Computed values

Au₂Ca₆ClN₃ [P3̄m1, trigonal], 197Au Mössbauer spectrum by DFT-r2SCAN → quadrupole splitting (Au) 1.68 mm/s, field gradient Vzz (Au) 15.9 ×10²¹ V/m², field gradient's asymmetry (Au) 0.00
Al₇AuSr₂ [P4̄m2, tetragonal], 197Au Mössbauer spectrum by DFT-r2SCAN → quadrupole splitting (Au) -1.41 mm/s, field gradient Vzz (Au) -13.3 ×10²¹ V/m², field gradient's asymmetry (Au) 0.00
AlAuPd [P1̄, triclinic], 197Au Mössbauer spectrum by DFT-r2SCAN → quadrupole splitting (Au) -1.36 mm/s, field gradient Vzz (Au) -11.9 ×10²¹ V/m², field gradient's asymmetry (Au) 0.72
Ge₂IrNiY [P4/nmm, tetragonal], 193Ir Mössbauer spectrum by DFT-r2SCAN → quadrupole splitting (Ir) 1.31 mm/s, field gradient Vzz (Ir) 8.48 ×10²¹ V/m², field gradient's asymmetry (Ir) 0.00
TaNbIrPd [Pmmm], 193Ir Mössbauer spectrum by DFT-r2SCAN → quadrupole splitting (Ir) -1.12 mm/s, field gradient Vzz (Ir) -7.25 ×10²¹ V/m², field gradient's asymmetry (Ir) 0.02
IrNaO₈S₂ [C2/m, monoclinic], 193Ir Mössbauer spectrum by DFT-r2SCAN → quadrupole splitting (Ir) 0.78 mm/s, field gradient Vzz (Ir) 4.90 ×10²¹ V/m², field gradient's asymmetry (Ir) 0.45
AuIrTi₂ [P4/mmm, tetragonal], 193Ir Mössbauer spectrum by DFT-r2SCAN → quadrupole splitting (Ir) 0.38 mm/s, field gradient Vzz (Ir) 2.45 ×10²¹ V/m², field gradient's asymmetry (Ir) 0.00
AuNb₂Ru [I4/mmm, tetragonal], 197Au Mössbauer spectrum by DFT-r2SCAN → quadrupole splitting (Au) 0.29 mm/s, field gradient Vzz (Au) 2.70 ×10²¹ V/m², field gradient's asymmetry (Au) 0.00